Calculated properties

[transition-state theory on r2SCAN+rVV10] isolated Pb adatom on single-layer hexagonal BN (remark: this method missed its lab check on barriers): Γ_hop per path in the easiest direction at 25 °C = 3.5e+09 s⁻¹, Γ_hop per path in the easiest direction at 100 °C = 1.2e+10 s⁻¹, Γ_hop per path in the easiest direction at 250 °C = 4.9e+10 s⁻¹
[HSE06-D3(BJ)//r2SCAN+rVV10 with a ωB97M-V cluster correction] amorphous SiO2 with 1.4 free OH per nm², etch step (*O)2Si(OH)2 + H2O(g) + H2O(g) → (*O)Si(OH)3 + *OH + H2O(g) (H2O breaking the Si-O back bond, with a second H2O as the proton's relay; once the site has reacted with 1 H2O), at the Si that starts bonded to O at 1.61, O at 1.62, O at 1.63 and O at 1.63 Å, whose 1.63 Å bond breaks, 1.45 nm² cell (remark: not checked against measurements; a better way to the gas may need less; one patch of a glass that a learned potential made; one site of one small amorphous model; the surface is metastable, as it has a lower form): desorption energy of the gas-phase product = 0.44 eV
[HSE06 on r2SCAN geometries] a-In-Ga-O (cation ratio In:Ga = 1:1), O atom (bonded to 2 In and 2 Ga; 2.61 Å from the defect) at an O vacancy (charge 0; the missing O was bonded to 3 In and 1 Ga; nearest metals In at 1.6 Å, In at 2.0 Å, Ga at 2.4 Å, In at 2.4 Å and In at 3.7 Å) (remark: such values missed their lab check; a learned potential made the glass): C_Q(¹⁷O) = -3.89 MHz
[HSE06 at r2SCAN's lattice] MgO in Fm-3m, B on Mg's site next to F on O's site, charge +2, Cs symmetry, local vibrational mode: the 3rd highest of 4, mostly of atoms other than the defect's B and F (remark: its lab check passed, but had no case like this): mode frequency (harmonic) = 883 cm⁻¹
[HSE06 hybrid DFT] 4H-silicon carbide, fluorine–carbon defect pair (F_C–C_Si), on the hexagonal site of Si and the quasi-cubic site of C, net spin 0 μB at charge +3 and 1 μB at charge +2, in a metastable form at charge +3 (remark: such barriers missed their lab check, and real ones can be far lower): ΔE_b for hole capture, q = +2 (classical, from potential energy curves along the configuration coordinate) = 0.18 eV, Marcus barrier for valence-band hole capture by the +2 charge state = 0.20 eV
[r2SCAN meta-GGA] a-In-Zn-O (cation ratio In:Zn = 1:2), Zn atom (bonded to 4 O; 3.04 Å from the defect) at an O vacancy holding two H (charge 0; as two H on metals; the missing O was bonded to 2 In and 2 Zn; nearest metals Zn at 1.9 Å, In at 2.4 Å, Zn at 2.6 Å, In at 2.8 Å and Zn at 3.0 Å) (remark: such values missed their lab check; a learned potential made the glass): ⁶⁷Zn NMR quadrupolar coupling parameter C_Q = -18.8 MHz, η_Q = 0.23
[PBEsol on HSE06 geometries] β-silicon nitride, phosphorus–germanium defect pair (P_Si–Ge_Si), charge 0, spin 1/2, about C1 symmetry, nucleus: Si with 4 N at 1.72 to 1.74 Å, 5.93 Å from the atom with the most spin (remark: this charge is never the stable one; the isotropic part lacks core polarization): isotropic part of the ²⁹Si hyperfine tensor = -34.9 MHz, ²⁹Si anisotropic HFCC A_aniso (A∥ = A_iso + 2A_aniso) = -1.67 MHz
[DFT-LDA] Mn-doped rocksalt ZnO with 33.3% of the cation sites substituted, stress-free, one quasi-random Zn32Mn16O48 cell (remark: not checked against measurements): cell parameter a = 4.264 Å
[LAK on r2SCAN geometries] amorphous In-Zn oxide (In:Zn = 1:5), O atom (bonded to 4 Zn; 2.54 Å from the defect) at an O vacancy holding two H (charge 0; as two H on metals; the missing O was bonded to 4 Zn; nearest metals Zn at 1.7 Å, Zn at 2.0 Å, Zn at 2.1 Å, Zn at 2.6 Å and In at 3.1 Å) (remark: such values missed their lab check; a learned potential made the glass; the sign means little, as η is near 1): C_Q(¹⁷O) = -0.96 MHz
[binary-encounter-Bethe (BEB) theory on G0W0 levels//ωB97X-D3(BJ)] gaseous Sn(iPr)(NMe2), name: (dimethylamido)(isopropyl)tin (remark: not checked against measurements): ⟨σ_ion v⟩ for Maxwellian electrons at kT_e = 2 eV = 1.2e-15 m³/s, ⟨σ_ion v⟩ for Maxwellian electrons at kT_e = 3 eV = 7.3e-15 m³/s, ⟨σ_ion v⟩ for Maxwellian electrons at kT_e = 5 eV = 3.9e-14 m³/s, ⟨σ_ion v⟩ for Maxwellian electrons at kT_e = 10 eV = 1.8e-13 m³/s
[B3LYP-D4/C-PCM] first transition state in the aqueous cleavage of the Si-Si bond of Si(OH)3-SiH2PH2 (a cluster model of phosphorus-doped silicon) by water, 3 further explicit waters, in pure water, associative path; at this point: Si-O forms: Si–Si_LG distance (LG: leaving group) = 2.338 Å, abs(ν_imag) = 90 cm⁻¹, interatomic distance r(Si-O) for the developing bond = 2.247 Å, ∠(incoming group···central atom–leaving group) = 84 degrees
[ωB97M-V/C-PCM//B3LYP-D4] Si-O scission of Si(CH2SiH3)(OH)2-OSiH3 by H2O aided by H3PO4 in water, modelling a low-k film or a silane-derived monolayer, 3 further explicit waters, etchant at 1 mol/L, associative path (remark: this method missed its lab check; in ωB97M-V/SMD it lies below a neighboring minimum, so is no barrier from that side): Gibbs energy change at 25 °C on going from the separated reactants to transition state 1 (Si-O formation accompanied by 3 H transfers) = 103.4 kJ/mol, ΔG(separated reactants → TS2) for Si–O bond cleavage with transfer of hydrogen at 25 °C = 85.9 kJ/mol
[PBE0-D3(BJ) on r2SCAN+rVV10 geometries] non-crystalline SiOCN with 11 atom % H (represented by Si40O40N18C10H14), reaction Si-N + H2S → Si-SH + H-N of one molecule with one Si-N bond, at one 1.74 Å bond picked as typical, with the attacked Si bonded to 2 O and 2 N, and the leaving N to 3 Si at angles of 107° and 124° to the bond (remark: the same calculation in r2SCAN+rVV10 missed its lab check on reaction energies; the glass is a bond-switching model): energy of reaction from the separated gas molecule and glass, negative when energetically favored = 1.62 eV
[r2SCAN molecular dynamics] Cl-dosed clean Cu(111), 9.1 Cl atoms/nm², one impact of a neutral 35 eV Ar atom, incident along the normal, aimed at a point 0.1 Å from the middle of the widest gap between the top atoms, on a line that passes 0.09 Å from Cu 0.5 Å below the top and 1.39 Å from Cu 2.5 Å below the top, slab at 0 K, depths below the host's highest atom, negative above it (remark: one trajectory, not a mean): potential energy change at 38.1 fs = 12.52 eV, potential energy change at 54.5 fs = 8.23 eV, potential energy change at 69.4 fs = 16.15 eV, potential energy change at 84.1 fs = 14.75 eV, potential energy change at 98.6 fs = 17.41 eV, potential energy change at 113.1 fs = 19.29 eV
[one-shot HSE06 on r2SCAN+rVV10 orbitals and geometries] free-standing wurtzite (P6_3mc) GaN(0001) slab with 7 cation layers, 2×2 cell, with 3 × (OH⁻ added on the positive face and H⁺ added on the negative face), doped with 1 Al for Ga per 35 Å² cell, dopants in the outermost cation layer at the polarization's positive face (remark: not checked against measurements; sensitive to the arrangement of H; the k-mesh can miss a band edge): ionization potential E_vac − E_VBM at the positively polarized surface = 5.65 eV, ionisation potential at the negatively polarised face = 4.75 eV, depth of the conduction band minimum below the vacuum level of the positive polar face = 2.53 eV, E_vac − E_CBM at the negative polar face = 1.63 eV, calculated band gap (counting any surface states) = 3.1 eV
[LAK on r2SCAN geometries] diamond (Fd-3m) with N_C defects at a concentration of 5.5×10²¹ cm⁻³ (site fraction 3.12%), periodic array of neutral dopants, at the undoped r2SCAN lattice, site symmetry 3m, no spin-orbit coupling (remark: not checked against measurements; other states lie between the host-like edges): calculated energy gap between the highest occupied and lowest unoccupied bands of the doped cell on the k-point mesh = 1.131 eV
[r2SCAN meta-GGA] Ru solute at the bcc Mo Σ7 (321)[-111] STGB, substituting for Mo, 2.69 solute atoms per nm² (remark: the solute changed the boundary's structure): minimum Ru-Mo distance = 2.48 Å, QTAIM (Bader) atomic charge of the Ru solute = -0.96 e, additional expansion perpendicular to the boundary plane vs. the clean boundary = -0.09 Å
[r2SCAN meta-GGA] ditungsten carbide in P-31m, trigonal, substitutional scandium impurity at the tungsten site (remark: not checked against measurements): Sc impurity formation energy, referenced to bulk Sc and bulk W = -1.69 eV
[RPBE on r2SCAN geometries] titanium diboride in P6/mmm, hexagonal, calcium diffusion via vacancies, on Ti's site, paired with a vacancy of Ti (remark: not checked against measurements; may not be converged with the cell's size): vacancy–solute binding energy, positive for attraction = -0.25 eV
[DFT (PBEsol)] perovskite SrZrO3 with 2 substitutional Ga_Zr and 1 V_O in 8 formula units, lowest arrangement found, stress-free, space group Amm2, pseudocubic axes a ≤ b ≤ c, single domain at 0 K and fixed strain (remark: the same calculation in r2SCAN+rVV10 missed its lab check; the cell is polar, so this may be a frozen ferroelectric's response; its symmetry isn't settled): average static dielectric constant = 37.1, ε_a(0) = 37.1, b-axis static k value = 37.1, c-axis static dielectric constant = 37.2
[PBE0-D3(BJ)/SMD//B3LYP-D4] the aqueous cleavage of the Ge-N bond of GeF3-NHGe(OH)3 (a cluster model of the oxidised surface of a nitride of Ge) by HF2⁻, 3 further explicit waters, etchant at 1 mol/L, associative path (remark: this method missed its lab check): Gibbs free energy of activation ΔG‡ at 25 °C for the greatest climb from the reactants or any previously reached minimum = 48.1 kJ/mol, decadic logarithm of the Eyring–Polanyi rate per bond in s⁻¹ at 25 °C with etchant at 1 mol dm⁻³ = 4.4
[RPBE//r2SCAN+rVV10] H-covered Si(100)-(2×1) at 1 ML (one H per dimer atom), reaction Si-H* + Ni(iPr-amd)2 → Si-Ni(iPr-amd)* + HiPr-amd (ligand exchange on a hydrogen-ended surface; iPr-amd = N,N'-diisopropylacetamidinato), 1.18 nm² cell (remark: not checked against measurements): precursor-state adsorption energy before reaction (negative = bound) = 0.77 eV, ΔE_rxn from the separated reactants to the separated products = -0.15 eV, energy change from the separated reactants to the separated products, at the energetically preferred site found = -0.47 eV, energy of reaction from isolated reactants to adsorbed products, before any product desorbs = 1.59 eV, product desorption energy = -1.74 eV
[PBE0-D3(BJ) on r2SCAN+rVV10 geometries] non-crystalline SiBCN with 8 atom % H (represented by Si28B24N54C8H10), reaction B-C + CH3OH → B-OCH3 + H-C of one molecule with one B-C bond, at one 1.55 Å bond picked as typical, with the attacked B bonded to 2 N and 1 C, and the leaving C to 2 B and 2 Si at angles of 99°, 111° and 118° to the bond (remark: not checked against measurements; the glass is a bond-switching model; this glass's gap and easiest reactions may be those of defects): insertion energy of the intact molecule from the gas phase to a site beside the bond in the empty glass = -0.75 eV
[BEEF-vdW on rev-vdW-DF2 geometries] bare SnO2(110) in the rutile structure, ordered monolayer of the sulfonic acid C12H26O3S (R-SO3H → RSO3* + H*, R = dodecyl, H* on a surface anion), 4.66 molecules per nm², 2 per cell (remark: not checked against measurements; sensitive to the slab's thickness; not every molecule is bonded to the surface): ΔE_rxn per molecule (vs uncoated surface + gas, negative if favourable) = -2.40 eV
[optB88-vdW//rev-vdW-DF2] Ni(dmap) adsorbed on Ni/Si-terminated NiSi(111) precovered with 13.0 Si per nm², 1.54 nm² cell, dmap: 1-dimethylamino-2-propoxide (remark: the same calculation in rev-vdW-DF2 missed its lab check on clean surfaces; the surface itself rearranges; the search may have missed a lower arrangement of the layer; the clean surface's cell may differ in width): adsorption energy penalty vs. the clean surface (positive = weaker binding) = 0.09 eV
[DFT (PBEsol)] nickel in Fm-3m, cubic, free-standing [110] NW (diameter 0.46 nm), 4 atoms per repeat, 300 K, current along the wire (remark: not checked against measurements): ballistic conductance at -0.2 eV relative to the Fermi level = 4.02 G₀, ballistic conductance at -0.1 eV relative to the Fermi level = 3.93 G₀, ballistic conductance at +0.1 eV relative to the Fermi level = 5.69 G₀, ballistic conductance at +0.2 eV relative to the Fermi level = 5.06 G₀
[harmonic transition-state theory on optB88-vdW//rev-vdW-DF2] Ru(acac)2(CO)2* → Ru(acac)(CO)2* + acac* (acac = acetylacetonate) on Ru(0001) with a preadsorbed O layer of 7.5 per nm², 1.59 nm² cell, acac: acetylacetonate (remark: the same calculation in rev-vdW-DF2 missed its lab check on clean surfaces' barriers; only an estimate, as no saddle converged; may be too fast, as any rise to the separated fragments isn't counted): log10 k_f(200 °C) in s⁻¹ = 5.7, log10 k_f(300 °C) in s⁻¹ = 7.1, log10 k_f(400 °C) in s⁻¹ = 8.2
[RPBE] Si substituting for Ru at the coincidence interface of RuAl(110) with Si-terminated 3C-SiC(111), one solute atom per 1.64 nm², matched at 13:20 surface cells, rotated by 16.1°, SiC strained by 0.8% and -1.3% (remark: not checked against measurements; an idealized interface, with no sites tried inside the SiC): lowest segregation energy, referenced to a substitutional site in bulk RuAl (negative values favour segregation) = -0.67 eV
[r2SCAN+rVV10//rev-vdW-DF2] Rh(CH2CHCH2)(CO)2 adsorbed on Rh(211) precovered with 1.9 CH2CHCH2 per nm², 1.07 nm² cell (remark: the same calculation in rev-vdW-DF2 missed its lab check on clean surfaces; the layer rearranges into a higher form than its reference, and a lower one may exist; the slab's lower magnetic state isn't used): binding energy to the surface (negative if bound) = -4.09 eV, adsorption energy penalty vs. the clean surface (positive = weaker binding) = 0.82 eV
[RPBE//r2SCAN+rVV10] bare r-TiO2(110) (r = rutile), etch step SF6(g) → F (on 1 Ti) + SF5 (on 1 O) (SF6 breaking its S-F bond), 1.15 nm² cell (remark: not checked against measurements; sensitive to the slab's thickness): adsorption energy of the unreacted molecule (negative = exothermic) = 0.35 eV, reaction energy referenced to the separated reactants = -0.44 eV
[optB88-vdW//rev-vdW-DF2] reaction WCl5(g) + 5/2 CH3CH(CH3)OH(g) → W(s) + 5/2 CH3C(CH3)O(g) + 5 HCl(g) (remark: this method missed its lab check, putting depositions too far uphill): reaction energy (electronic) = 2.80 eV, free energy change of the reaction at 200 °C, 1 bar of each gas = -0.56 eV, free energy change of the reaction at 300 °C, 1 bar of each gas = -1.13 eV, free energy change of the reaction at 400 °C, 1 bar of each gas = -1.71 eV
[RPBE ΔSCF on r2SCAN+rVV10 geometries] clean Ta(110), Br atom (bonded to 4 Ta of the surface) of reacted HBr (split into Br (on Ta) and H (on Ta)), coverage 0.81 per nm² (remark: other products may be lower): Br 3d5/2 core-level binding energy (CLBE, Fermi-level reference, aligned to one measured peak) = 70.16 eV